Relaxed structures from a DFT study of a Si vacancy near the interface of HfSiO4 on Si(001)

They can include metastable forms and reference structures, such as a clean host or a free molecule. Learned potentials proposed many of the starting structures, and made any amorphous part.

A periodic cell (H4Hf19O88Si122, charge -1, net moment 1 μB), relaxed in r2SCAN:
233
Lattice="10.8885 0 0 0 10.8885 0 -1.2979 0.0441 32.6726" pbc="T T T"
O 1.222 3.953 0.048
O 3.604 6.825 0.045
O 9.26 1.446 0.125
Si 4.832 5.781 0.439
Si 5.641 10.259 0.439
Si 0.259 5.231 0.451
Si 8.113 2.509 0.628
Si 7.448 8.669 0.615
Si 10.358 0.364 0.691
Si 2.295 2.9 0.739
Si 2.562 7.929 0.717
Si 9.334 4.198 1.72
Si 6.492 1.254 1.76
Si 6.465 6.891 1.781
Si 3.851 9.546 1.836
Si 3.854 4.165 1.903
Si 9.201 9.588 1.879
Si 1.056 1.431 2.036
Si 1.113 6.739 2.051
Si 5.209 2.707 3.146
Si 7.903 5.512 3.08
Si 2.485 0.018 3.221
Si 10.576 8.195 3.215
Si 7.87 0.047 3.275
Si 10.593 2.868 3.278
Si 5.138 8.173 3.267
Si 2.518 5.451 3.379
Si 6.58 4.112 4.492
Si 3.825 1.408 4.57
Si 9.24 1.45 4.594
Si 9.207 6.843 4.558
Si 1.099 9.549 4.562
Si 6.513 9.557 4.61
Si 1.091 4.128 4.674
Si 3.837 6.853 4.687
Si 10.634 0.062 5.909
Si 7.897 2.798 5.949
Si 5.234 5.459 5.933
Si 5.169 0.052 5.955
Si 2.46 2.742 5.965
Si 10.593 5.518 5.955
Si 2.444 8.226 5.98
Si 7.879 8.199 5.954
Si 1.096 1.395 7.323
Si 6.542 1.423 7.3
Si 3.836 4.124 7.286
Si 9.257 4.146 7.33
Si 6.545 6.835 7.335
Si 1.072 6.867 7.315
Si 3.809 9.593 7.335
Si 9.265 9.587 7.269
Si 7.916 0.054 8.646
Si 2.464 5.497 8.633
Si 2.462 0.068 8.701
Si -0.263 2.772 8.679
Si 5.186 2.781 8.655
Si 7.905 5.495 8.705
Si -0.274 8.244 8.652
Si 5.173 8.213 8.685
Si 3.854 1.438 10.039
Si 9.257 1.405 10.04
Si 1.13 4.139 10.017
Si 6.521 4.13 10.044
Si 3.796 6.844 10.036
Si 9.269 6.89 10.027
Si 1.082 9.587 10.024
Si 6.563 9.588 10.027
Si -0.238 5.526 11.344
Si -0.26 0.047 11.399
Si 5.224 0.083 11.394
Si 7.857 2.743 11.394
Si 2.518 2.817 11.395
Si 5.16 5.492 11.406
Si 2.442 8.24 11.375
Si 7.911 8.23 11.409
Si 9.242 4.166 12.633
Si 1.179 1.402 12.684
Si 1.07 6.901 12.745
Si 6.509 6.876 12.747
Si 3.845 9.598 12.695
Si 3.856 4.144 12.845
Si 9.241 9.613 12.791
Si 6.536 1.414 12.86
Si -0.241 2.792 13.877
Si 7.866 5.456 14.037
Si 2.584 0.103 14.089
Si 2.487 5.616 14.091
Si -0.32 8.217 14.137
Si 5.216 8.322 14.108
Si 7.869 10.89 14.236
Si 5.136 2.711 14.29
Si 1.021 4.213 15.216
Si 9.387 1.47 15.325
Si 1.187 9.587 15.345
Si 9.059 6.913 15.443
Si 6.604 4.109 15.542
Si 3.883 6.952 15.49
Si 4.146 0.999 15.656
Si 6.333 9.717 15.683
O 1.986 3.257 16.132
Si -0.538 5.33 16.532
Si -0.017 0.198 16.63
Si 5.634 5.939 16.664
Si 8.343 2.979 16.765
Si 7.244 7.705 16.831
Si 2.748 8.576 16.783
Si 2.463 2.047 17.075
O 9.372 4.192 17.213
O 1.118 1.095 17.508
O 3.68 9.667 17.639
H 10.053 10.338 17.621
O 0.281 6.075 17.717
O 8.157 2.088 18.111
H 5.241 5.584 18.053
O 1.998 8.064 18.184
O 7.581 7.622 18.474
O 2.633 2.703 18.559
Hf 0.549 7.162 19.268
Hf 3.183 9.403 19.541
O 9.89 8.57 19.789
O -0.307 0.496 19.883
Hf 8.817 1.743 19.93
Hf 1.45 2.062 20.005
O 9.728 5.877 19.996
O 3.051 0.583 20.084
O -0.184 3.26 20.096
O 4.088 7.755 20.063
O 1.279 9.266 20.22
O 7.63 0.302 20.337
O 4.238 5.09 20.256
Hf 8.221 7.301 20.288
O 1.857 6.277 20.382
O 4.988 2.465 20.492
O 8.268 3.625 20.524
Si -0.213 9.852 20.487
O 5.26 10.588 20.616
Si 9.669 4.388 20.712
Si 3.432 6.432 20.734
Si 4.393 1.03 20.894
Si 4.087 3.723 21.074
O 2.566 3.216 21.191
O 7.611 8.938 21.31
Si 6.707 10.328 21.451
O 7.022 6.199 21.623
O 1.338 0.974 22.029
O -0.583 9.911 22.068
O 9.304 1.687 22.161
O 3.11 9.664 22.202
O 9.986 4.718 22.281
O 3.592 6.587 22.318
O 9.278 7.336 22.367
O 3.941 1.196 22.541
O 4.753 3.972 22.579
O 6.903 0.538 22.67
O 5.762 9.186 22.668
Si 2.603 0.195 22.758
Si 7.977 1.661 23.149
Hf 6.518 5.08 23.23
Si 9.657 6.005 23.216
Hf 7.352 7.96 23.211
Hf -0.224 0.42 23.324
Hf 4.098 8.194 23.325
O 7.149 3.03 23.411
O 5.746 6.88 23.907
O 8.235 5.816 24.027
O 2.041 7.992 24.077
O 1.956 0.109 24.236
O 0.012 6.157 24.22
Hf 4.666 2.759 24.258
O 8.85 0.986 24.387
O 7.87 9.089 24.681
Si 1.301 6.812 24.92
O 5.505 1.169 25.017
O -0.21 10.043 24.956
O 5.589 4.3 25.213
O 2.417 5.665 25.241
O 3.98 9.158 25.198
O 3.019 3.116 25.277
Hf 1.756 9.412 25.764
Hf 8.874 10.291 25.799
Si 2.516 4.367 26.197
O 0.922 7.67 26.243
Si 5.866 1.01 26.572
Si 4.529 9.189 26.718
O 7.428 0.658 26.875
O 1.059 4.222 26.921
O -1.063 1.147 26.96
O 5.64 8.069 27.079
O 5.095 10.628 27.154
O 5.588 2.419 27.281
Hf 5.692 4.354 27.271
O 1.175 10.567 27.283
O 3.573 4.567 27.444
O 8.969 9.151 27.416
O 3.149 9.05 27.539
O 7.615 4.669 27.74
Si 0.189 0.744 27.846
O 1.121 1.986 28.4
Si 5.795 7.597 28.648
Hf 8.379 1.061 28.659
O 5.181 6.092 28.683
Hf 0.593 4.068 28.773
O 9.568 3.181 28.885
Si 8.46 8.862 28.913
O 3.53 0.821 29.047
Si 8.647 4.572 28.986
O -0.926 5.586 29.047
O 7.382 7.639 29.014
O -0.624 0.295 29.209
O 5.245 3.761 29.524
O 7.806 10.237 29.456
Si 2.305 1.667 29.576
O 1.619 5.691 29.631
O 4.898 8.527 29.596
Hf 3.661 5.014 29.72
Hf 3.348 9.755 29.676
O 7.167 2.052 29.771
O -1.094 8.493 29.826
O 2.402 3.279 29.893
O 1.617 8.75 29.935
O 7.717 4.529 30.325
Si 6.544 3.375 30.425
Hf 0.183 7.006 30.398
O 1.576 0.641 30.607
Hf 0.186 10.083 30.752
O 3.977 5.365 31.592
O 3.866 10.263 31.552
O -0.952 6.094 31.707
H 6.577 8.316 31.916
O 6.104 3.178 31.954
O -1.041 10.79 32.047
O 0.394 8.414 32.056
H 1.705 2.243 32.32

A periodic cell (H4Hf19O88Si122, charge -1, net moment 1 μB), relaxed in r2SCAN:
233
Lattice="10.8885 0 0 0 10.8885 0 -1.2979 0.0441 32.6726" pbc="T T T"
O 9.304 1.419 0.146
O 1.263 3.922 0.079
O 3.645 6.812 0.092
Si 4.872 5.756 0.416
Si 5.654 10.221 0.392
Si 0.299 5.205 0.456
Si 8.154 2.488 0.63
Si 7.479 8.636 0.608
Si 10.403 0.331 0.696
Si 2.581 7.918 0.699
Si 2.339 2.864 0.753
Si 9.384 4.159 1.745
Si 6.529 1.211 1.753
Si 6.51 6.85 1.782
Si 3.889 9.513 1.84
Si 3.908 4.132 1.905
Si 9.238 9.55 1.885
Si 1.103 1.392 2.056
Si 1.155 6.714 2.056
Si 7.951 5.475 3.103
Si 5.257 2.665 3.16
Si 10.616 8.157 3.236
Si 2.535 10.868 3.247
Si 7.909 0.008 3.282
Si 10.643 2.826 3.305
Si 5.183 8.133 3.272
Si 2.565 5.415 3.385
Si 6.633 4.063 4.518
Si 3.883 1.363 4.606
Si 9.29 1.398 4.616
Si 9.261 6.796 4.592
Si 1.151 9.501 4.593
Si 6.566 9.505 4.629
Si 1.151 4.083 4.7
Si 3.892 6.806 4.705
Si -0.204 0.012 5.946
Si 2.516 2.695 6.011
Si 7.955 2.744 5.981
Si 5.288 5.409 5.965
Si -0.235 5.466 5.993
Si 2.502 8.17 6.014
Si 7.933 8.15 5.992
Si 5.231 10.882 5.992
Si 6.614 1.358 7.343
Si 3.902 4.072 7.338
Si 9.329 9.528 7.319
Si 1.153 1.333 7.374
Si 9.324 4.082 7.371
Si 1.141 6.804 7.364
Si 6.606 6.774 7.38
Si 3.874 9.526 7.382
Si -0.199 2.713 8.744
Si 5.252 2.708 8.699
Si 2.532 5.437 8.705
Si 5.238 8.145 8.748
Si -0.201 8.184 8.705
Si 7.989 10.883 8.71
Si 7.972 5.427 8.751
Si 2.521 10.882 8.753
Si 9.341 1.334 10.126
Si 3.913 1.367 10.088
Si 6.596 4.043 10.092
Si 1.207 4.065 10.097
Si 3.86 6.783 10.126
Si 9.347 6.819 10.071
Si 1.164 9.504 10.104
Si 6.627 9.529 10.09
Si -0.154 5.47 11.412
Si 7.995 8.164 11.449
Si 2.594 2.719 11.485
Si 7.921 2.665 11.475
Si 5.227 5.385 11.463
Si 2.515 8.172 11.507
Si -0.139 10.875 11.494
Si 5.259 10.895 11.459
Si 9.351 4.077 12.681
Si 6.596 6.777 12.749
Si 9.362 9.515 12.836
Si 3.909 9.561 12.845
Si 1.328 1.298 12.852
Si 6.555 1.327 12.928
Si 3.928 4.037 12.945
Si 1.163 6.794 12.876
Si -0.136 2.714 13.958
Si 7.969 5.396 14.041
Si 5.268 8.164 14.128
Si 2.565 5.461 14.246
Si 7.951 10.815 14.213
Si -0.195 8.174 14.251
Si 2.725 0.026 14.4
Si 5.236 2.658 14.439
Si 9.39 1.411 15.306
Si 1.099 4.058 15.416
Si 9.155 6.829 15.454
Si 6.712 4.098 15.559
Si 3.944 6.864 15.585
Si 6.617 9.41 15.586
Si 1.268 9.5 15.599
Si 3.942 1.482 16.166
Si -0.466 5.285 16.621
Si -0.072 0.195 16.666
Si 5.699 5.843 16.727
Si 8.399 2.954 16.761
Si 7.345 7.548 16.863
Si 1.985 2.544 16.984
Si 2.855 8.419 17.027
O 9.437 4.138 17.259
O 0.878 1.349 17.426
O 4.767 1.206 17.636
O 0.287 6.151 17.748
H 9.98 10.37 17.661
O 3.799 9.506 17.812
O 8.125 2.055 18.056
H 5.352 5.477 18.125
O 2.245 7.784 18.423
O 2.213 3.17 18.453
O 7.589 7.606 18.474
Si 4.514 1.116 19.26
Hf 0.534 7.189 19.363
O 2.931 0.705 19.55
O 9.851 8.607 19.747
O -0.409 0.546 19.815
Hf 3.201 9.432 19.785
Hf 8.74 1.808 19.925
Hf 1.377 2.149 19.995
O 4.901 2.517 19.989
O 9.688 5.941 19.993
O 1.209 9.328 20.076
O 5.102 10.668 20.143
O 7.426 0.458 20.193
O -0.264 3.318 20.162
O 4.092 5.132 20.257
Hf 8.179 7.382 20.333
O 8.177 3.707 20.426
Si -0.277 9.915 20.416
O 1.663 6.263 20.633
Si 9.57 4.457 20.713
O 3.887 7.794 20.713
Si 4.126 3.638 20.908
Si 3.239 6.299 21.01
O 2.601 3.183 21.118
O 7.5 9.099 21.175
Si 6.474 10.47 21.277
O 6.948 6.318 21.593
O 1.252 1.069 21.913
O -0.614 9.937 21.995
O 3.025 9.897 22.018
O 9.204 1.703 22.085
O 9.793 4.804 22.287
O 9.168 7.457 22.345
O 4.9 3.863 22.355
O 5.592 9.36 22.429
O 6.749 0.676 22.514
O 3.438 6.298 22.598
Si 2.547 0.398 22.706
O 3.739 1.422 22.925
Si 7.868 1.719 23.079
Hf 3.941 8.205 23.091
Hf 7.188 8.152 23.099
Hf 6.434 5.155 23.235
Si 9.52 6.117 23.207
Hf -0.304 0.442 23.267
O 7.195 3.16 23.367
O 5.618 7.085 23.762
O 1.936 8.04 23.916
O 8.11 5.96 24.027
O 1.732 0.101 24.096
Hf 4.603 2.731 24.101
O -0.083 6.228 24.162
O 8.743 1.004 24.304
O 7.676 9.209 24.635
Si 1.242 6.858 24.817
O -0.346 10.047 24.897
O 5.695 1.355 24.952
O 3.882 9.177 25.041
O 5.562 4.495 25.118
O 2.333 5.716 25.202
O 3.039 3.185 25.255
Hf 1.679 9.47 25.64
Hf 8.766 10.346 25.747
Si 2.5 4.42 26.149
O 0.888 7.733 26.136
Si 5.854 1.122 26.518
Si 4.469 9.257 26.558
O 7.375 0.698 26.922
O 9.775 1.184 26.926
O 1.049 4.244 26.896
O 4.996 10.73 26.937
O 5.596 8.161 26.983
Hf 5.672 4.448 27.127
O 5.548 2.518 27.248
O 1.145 10.621 27.174
O 3.551 4.641 27.408
O 3.127 9.114 27.445
O 8.936 9.209 27.374
O 7.594 4.705 27.69
Si 0.156 0.768 27.781
O 1.093 1.999 28.362
Si 5.763 7.653 28.538
O 5.174 6.135 28.593
Hf 8.364 1.087 28.656
Hf 0.576 4.082 28.735
O 9.54 3.205 28.853
Si 8.615 4.596 28.938
O 7.347 7.685 28.924
Si 8.44 8.895 28.868
O 3.52 0.836 29.001
O -0.952 5.609 29.019
O -0.623 0.295 29.161
Si 2.29 1.683 29.523
O 4.876 8.559 29.52
O 7.81 10.259 29.466
O 5.217 3.792 29.565
O 1.592 5.702 29.614
Hf 3.324 9.767 29.589
Hf 3.668 5.034 29.656
O 7.149 2.073 29.774
O 2.387 3.295 29.844
O -1.121 8.494 29.791
O 1.592 8.76 29.865
O 7.701 4.561 30.29
Si 6.536 3.404 30.42
Hf 0.15 6.995 30.354
O 1.572 0.645 30.558
Hf 0.185 10.08 30.693
O 3.855 10.234 31.519
O 3.976 5.38 31.556
O -0.928 6.063 31.713
H 6.624 8.267 31.92
O 6.159 3.193 31.974
O 0.437 8.394 32.023
O -0.997 10.764 32.055
H 1.737 2.202 32.329

A periodic cell (H4Hf19O88Si122, charge -1, net moment 1 μB), relaxed in r2SCAN:
233
Lattice="10.8885 0 0 0 10.8885 0 -1.2979 0.0441 32.6726" pbc="T T T"
O 9.291 1.424 0.146
O 1.256 3.928 0.071
O 3.635 6.819 0.084
Si 4.864 5.765 0.423
Si 5.655 10.234 0.421
Si 0.295 5.211 0.455
Si 8.147 2.496 0.633
Si 7.473 8.642 0.613
Si 10.392 0.338 0.697
Si 2.331 2.87 0.748
Si 2.577 7.925 0.708
Si 9.379 4.167 1.742
Si 6.526 1.221 1.762
Si 6.503 6.856 1.785
Si 3.884 9.517 1.85
Si 3.898 4.136 1.902
Si 9.233 9.553 1.883
Si 1.096 1.397 2.05
Si 1.15 6.716 2.058
Si 7.943 5.478 3.1
Si 5.246 2.67 3.159
Si 10.608 8.158 3.232
Si 2.526 10.873 3.244
Si 7.904 0.009 3.282
Si 10.636 2.829 3.3
Si 5.176 8.134 3.276
Si 2.558 5.415 3.384
Si 6.624 4.066 4.511
Si 3.873 1.365 4.602
Si 9.284 1.399 4.609
Si 9.254 6.797 4.588
Si 1.141 9.504 4.583
Si 6.559 9.507 4.627
Si 1.143 4.083 4.696
Si 3.884 6.805 4.7
Si -0.212 0.011 5.935
Si 2.506 2.695 6.006
Si 7.944 2.743 5.969
Si 5.279 5.408 5.957
Si 10.646 5.465 5.987
Si 7.925 8.15 5.987
Si 2.491 8.172 6
Si 5.221 10.883 5.985
Si 6.605 1.358 7.332
Si 3.894 4.073 7.328
Si 9.323 9.528 7.308
Si 1.141 1.33 7.362
Si 9.311 4.076 7.357
Si 1.136 6.807 7.35
Si 6.596 6.771 7.37
Si 3.862 9.523 7.367
Si -0.214 2.707 8.727
Si 5.242 2.708 8.686
Si 2.53 5.446 8.691
Si 7.959 5.417 8.737
Si 5.224 8.14 8.731
Si -0.213 8.177 8.69
Si 2.507 10.876 8.736
Si 7.982 10.883 8.695
Si 9.329 1.331 10.117
Si 3.897 1.366 10.062
Si 6.586 4.038 10.085
Si 1.188 4.077 10.058
Si 3.864 6.778 10.125
Si 9.333 6.807 10.052
Si 1.154 9.492 10.084
Si 6.616 9.523 10.06
Si 2.572 2.738 11.432
Si -0.17 5.461 11.395
Si 7.968 8.144 11.417
Si 5.253 10.893 11.42
Si 7.911 2.665 11.47
Si 5.235 5.38 11.472
Si 2.505 8.165 11.491
Si -0.156 10.855 11.471
Si 9.336 4.08 12.684
Si 1.309 1.32 12.781
Si 6.614 6.766 12.775
Si 9.332 9.478 12.794
Si 3.913 9.561 12.803
Si 6.538 1.315 12.904
Si 3.898 4.03 12.914
Si 1.149 6.779 12.853
Si -0.167 2.681 13.933
Si 8.005 5.404 14.099
Si 5.243 8.154 14.113
Si 2.551 5.452 14.229
Si -0.221 8.152 14.213
Si 7.922 10.772 14.168
Si 2.743 0.097 14.287
Si 5.209 2.655 14.4
Si 9.343 1.36 15.264
Si 1.099 4.006 15.371
Si 1.251 9.597 15.382
Si 6.657 4.091 15.537
Si 9.238 6.797 15.564
Si 3.903 6.881 15.575
Si 6.61 9.378 15.567
Si 3.954 1.485 16.154
Si -0.073 0.174 16.597
Si 8.277 2.838 16.71
Si -0.455 5.108 16.691
Si 5.669 5.854 16.718
Si 7.35 7.535 16.879
Si 2.636 8.451 16.861
Si 1.984 2.513 16.957
O 9.326 4.009 17.154
O 0.877 1.319 17.36
O 4.785 1.188 17.637
H 10.048 10.291 17.605
O 1.55 7.731 17.804
O 3.508 9.399 17.866
O 8.059 1.966 18.04
O 0.29 5.517 18.038
H 5.33 5.471 18.112
O 2.203 3.141 18.428
O 7.569 7.627 18.497
Hf 0.477 7.022 19.249
Si 4.563 1.187 19.267
O 2.985 0.798 19.582
O 9.903 8.557 19.739
O -0.357 0.509 19.794
Hf 8.782 1.763 19.882
Hf 3.273 9.558 19.852
Hf 1.407 2.193 20.015
O 4.965 2.568 20.007
O 9.592 5.909 20.036
O 1.311 9.309 20.03
O 7.479 0.423 20.207
O -0.272 3.308 20.19
O 4.199 5.139 20.225
O 4.001 7.787 20.245
O 5.141 10.729 20.162
Hf 8.184 7.403 20.347
O 8.162 3.629 20.44
Si -0.184 9.862 20.37
O 1.794 6.32 20.462
Si 9.528 4.418 20.738
Si 3.37 6.407 20.82
Si 4.17 3.681 20.922
O 2.638 3.236 21.116
O 7.538 9.11 21.235
Si 6.514 10.477 21.296
O 6.956 6.334 21.641
O 1.292 1.074 21.926
O -0.512 9.899 21.961
O 9.232 1.663 22.071
O 3.067 9.881 22.069
O 9.769 4.782 22.31
O 4.899 3.906 22.396
O 3.53 6.523 22.411
O 9.188 7.457 22.373
O 5.6 9.344 22.432
O 6.761 0.685 22.526
Si 2.572 0.399 22.733
O 3.764 1.426 22.934
Si 7.903 1.718 23.07
Hf 7.223 8.133 23.132
Hf -0.282 0.408 23.239
Si 9.539 6.111 23.224
Hf 4.003 8.268 23.227
Hf 6.466 5.153 23.271
O 7.232 3.163 23.367
O 5.645 7.091 23.844
O 1.971 8.045 23.969
O 1.752 0.093 24.115
Hf 4.61 2.737 24.123
O 8.138 5.974 24.067
O -0.047 6.218 24.157
O 8.771 1.001 24.297
O 7.686 9.23 24.648
Si 1.262 6.854 24.839
O -0.329 10.031 24.9
O 5.689 1.351 24.974
O 5.581 4.488 25.137
O 3.893 9.218 25.119
O 2.368 5.712 25.186
O 3.047 3.181 25.274
Hf 1.665 9.469 25.669
Hf 8.786 10.362 25.755
Si 2.516 4.427 26.159
O 0.898 7.714 26.166
Si 5.866 1.136 26.541
Si 4.474 9.289 26.638
O 7.39 0.709 26.926
O 9.787 1.197 26.932
O 1.062 4.269 26.901
O 5.607 8.193 27.029
O 5.003 10.762 27.001
Hf 5.686 4.464 27.153
O 1.145 10.627 27.196
O 5.572 2.536 27.264
O 3.565 4.656 27.416
O 8.944 9.216 27.38
O 3.129 9.126 27.509
O 7.607 4.727 27.706
Si 0.163 0.787 27.795
O 1.106 2.015 28.368
O 5.179 6.156 28.617
Si 5.774 7.671 28.581
Hf 8.372 1.102 28.665
Hf 0.585 4.1 28.743
O 9.551 3.22 28.861
Si 8.451 8.907 28.876
O 3.53 0.852 29.031
Si 8.627 4.611 28.954
O -0.94 5.623 29.03
O 7.361 7.695 28.951
O -0.619 0.316 29.172
Si 2.295 1.698 29.539
O 7.818 10.272 29.468
O 5.229 3.812 29.563
O 1.602 5.719 29.62
O 4.89 8.576 29.566
Hf 3.331 9.784 29.634
Hf 3.673 5.05 29.67
O 7.155 2.087 29.78
O -1.107 8.51 29.796
O 2.391 3.311 29.855
O 1.601 8.77 29.898
O 7.711 4.57 30.303
Si 6.541 3.416 30.427
Hf 0.162 7.012 30.369
O 1.571 0.659 30.568
Hf 0.185 10.094 30.706
O 3.855 10.26 31.548
O 3.979 5.389 31.566
O -0.927 6.076 31.715
H 6.61 8.278 31.92
O 6.151 3.202 31.976
O 0.424 8.411 32.04
O -1.01 10.778 32.051
H 1.732 2.21 32.324

A periodic cell (H4Hf19O88Si122), relaxed in r2SCAN:
233
Lattice="10.8885 0 0 0 10.8885 0 -1.2979 0.0441 32.6726" pbc="T T T"
O 1.217 3.947 0.05
O 9.255 1.441 0.126
O 3.601 6.819 0.054
Si 0.256 5.228 0.449
Si 4.83 5.777 0.444
Si 5.639 10.255 0.442
Si 8.108 2.505 0.625
Si 7.444 8.661 0.615
Si 10.355 0.359 0.689
Si 2.289 2.893 0.739
Si 2.559 7.926 0.718
Si 9.331 4.193 1.717
Si 6.488 1.248 1.76
Si 6.461 6.886 1.785
Si 3.848 9.54 1.838
Si 3.849 4.157 1.903
Si 9.197 9.581 1.877
Si 1.051 1.426 2.037
Si 1.109 6.734 2.05
Si 5.204 2.697 3.146
Si 7.899 5.504 3.079
Si 2.479 0.01 3.22
Si 10.57 8.187 3.212
Si 7.864 0.04 3.272
Si 10.586 2.862 3.276
Si 5.132 8.167 3.268
Si 2.512 5.443 3.377
Si 6.575 4.103 4.489
Si 3.821 1.396 4.569
Si 9.234 1.443 4.59
Si 9.202 6.834 4.556
Si 1.093 9.539 4.559
Si 6.505 9.551 4.608
Si 1.085 4.119 4.671
Si 3.83 6.845 4.684
Si 10.627 0.052 5.902
Si 7.891 2.788 5.946
Si 5.227 5.449 5.927
Si 7.871 8.191 5.947
Si 5.162 0.04 5.96
Si 2.455 2.729 5.959
Si 10.587 5.508 5.953
Si 2.436 8.215 5.978
Si 1.092 1.38 7.315
Si 6.539 1.413 7.3
Si 3.831 4.11 7.279
Si 9.251 4.134 7.327
Si 6.537 6.825 7.326
Si 1.066 6.855 7.313
Si 3.799 9.575 7.338
Si 9.257 9.577 7.26
Si 7.915 0.044 8.643
Si 2.457 5.477 8.627
Si -0.289 8.231 8.642
Si 2.447 0.051 8.7
Si -0.264 2.757 8.669
Si 5.18 2.772 8.651
Si 7.897 5.489 8.695
Si 5.165 8.192 8.685
Si 3.843 1.427 10.025
Si 9.261 1.397 10.038
Si 1.121 4.123 10.012
Si 6.515 4.128 10.037
Si 3.786 6.814 10.035
Si 9.258 6.879 10.02
Si 1.056 9.572 10.02
Si 6.554 9.577 10.015
Si -0.251 5.508 11.334
Si 2.412 8.205 11.35
Si -0.271 0.034 11.416
Si 5.216 0.074 11.374
Si 2.512 2.798 11.389
Si 7.867 2.754 11.375
Si 5.152 5.467 11.423
Si 7.897 8.22 11.4
Si 9.242 4.16 12.646
Si 3.823 9.564 12.637
Si 1.187 1.39 12.693
Si 1.057 6.866 12.736
Si 6.515 6.859 12.747
Si 6.544 1.422 12.814
Si 9.222 9.586 12.799
Si 3.844 4.103 12.861
Si -0.244 2.776 13.886
Si 2.576 0.03 14.065
Si 7.866 5.457 14.057
Si 2.471 5.584 14.096
Si -0.338 8.18 14.127
Si 5.158 8.295 14.067
Si 7.852 0.034 14.213
Si 5.183 2.692 14.292
Si 1.031 4.17 15.238
Si 9.374 1.467 15.332
Si 1.168 9.534 15.327
Si 3.85 6.939 15.486
Si 9.029 6.937 15.47
Si 4.187 0.924 15.613
Si 6.607 4.118 15.572
Si 6.196 9.817 15.579
O 2.047 3.163 16.06
Si -0.029 0.152 16.593
Si -0.538 5.332 16.569
Si 5.598 5.953 16.673
Si 8.343 2.976 16.788
Si 2.728 8.561 16.793
Si 7.163 7.767 16.884
Si 2.477 1.985 17.075
O 9.37 4.19 17.234
O 1.151 1.017 17.417
O 3.678 9.66 17.618
H 10.055 10.309 17.608
O 0.296 6.078 17.734
O 8.154 2.069 18.115
H 5.201 5.614 18.063
O 1.993 8.066 18.195
O 2.595 2.667 18.543
O 7.537 7.668 18.499
Hf 0.55 7.166 19.299
Hf 3.186 9.415 19.549
O 9.894 8.581 19.791
O -0.284 0.508 19.874
Hf 8.829 1.739 19.944
O 9.726 5.888 19.996
O 3.065 0.596 20.082
Hf 1.461 2.088 20.068
O -0.17 3.281 20.107
O 4.093 7.768 20.053
O 1.287 9.266 20.224
O 7.645 0.299 20.342
O 4.258 5.104 20.256
Hf 8.218 7.312 20.32
O 1.871 6.285 20.394
O 4.998 2.477 20.489
O 8.273 3.627 20.505
Si -0.204 9.864 20.489
O 5.275 10.6 20.614
Si 9.665 4.398 20.715
Si 3.449 6.444 20.74
Si 4.408 1.04 20.898
Si 4.12 3.742 21.087
O 2.591 3.249 21.204
O 7.626 8.953 21.328
Si 6.713 10.339 21.47
O 7.032 6.207 21.632
O 1.356 0.989 22.027
O -0.567 9.927 22.068
O 9.323 1.698 22.151
O 3.123 9.673 22.188
O 9.972 4.728 22.284
O 3.618 6.602 22.32
O 9.289 7.349 22.358
O 3.952 1.207 22.54
O 4.779 3.982 22.588
O 6.913 0.573 22.668
O 5.776 9.212 22.675
Si 2.618 0.2 22.758
Si 8.001 1.684 23.149
Si 9.667 6.023 23.218
Hf 7.366 7.979 23.233
Hf -0.207 0.426 23.339
Hf 6.534 5.091 23.263
Hf 4.114 8.209 23.336
O 7.199 3.065 23.413
O 5.757 6.905 23.919
O 8.248 5.859 24.04
O 2.062 8.003 24.077
O 1.962 0.115 24.23
O 0.032 6.174 24.204
Hf 4.66 2.776 24.277
O 8.875 1.003 24.382
O 7.875 9.123 24.685
Si 1.317 6.823 24.917
O 5.514 1.188 25.014
O -0.201 10.051 24.96
O 5.596 4.317 25.211
O 2.426 5.671 25.238
O 3.993 9.179 25.198
O 3.013 3.124 25.288
Hf 1.77 9.419 25.775
Hf 8.886 10.314 25.813
Si 2.514 4.38 26.206
O 0.932 7.678 26.238
Si 5.873 1.027 26.572
Si 4.541 9.202 26.721
O 7.438 0.686 26.874
O 1.057 4.239 26.926
O -1.054 1.157 26.962
O 5.644 8.075 27.08
O 5.112 10.64 27.153
O 5.579 2.437 27.272
Hf 5.693 4.37 27.285
O 1.18 10.576 27.285
O 3.573 4.582 27.448
O 8.972 9.162 27.417
O 3.156 9.066 27.534
O 7.617 4.677 27.748
Si 0.197 0.755 27.851
O 1.13 1.997 28.401
Hf 8.386 1.076 28.666
O 5.183 6.103 28.69
Si 5.799 7.608 28.651
Hf 0.595 4.076 28.779
O 9.569 3.188 28.892
Si 8.463 8.874 28.916
O 3.539 0.83 29.048
Si 8.648 4.579 28.995
O 7.385 7.65 29.017
O -0.924 5.593 29.052
O -0.617 0.306 29.212
O 5.247 3.773 29.521
O 7.811 10.25 29.456
Si 2.314 1.676 29.577
O 1.62 5.699 29.636
O 4.9 8.54 29.595
Hf 3.659 5.025 29.726
Hf 3.349 9.767 29.679
O 7.163 2.061 29.77
O -1.091 8.503 29.827
O 2.407 3.288 29.898
O 1.619 8.757 29.934
O 7.718 4.534 30.333
Si 6.542 3.382 30.427
Hf 0.181 7.012 30.399
O 1.585 0.644 30.603
Hf 0.191 10.088 30.751
O 3.981 5.365 31.599
O 3.864 10.265 31.558
O -0.952 6.095 31.709
H 6.571 8.306 31.917
O 6.099 3.177 31.955
O -1.038 10.79 32.05
O 0.397 8.415 32.057
H 1.699 2.233 32.321
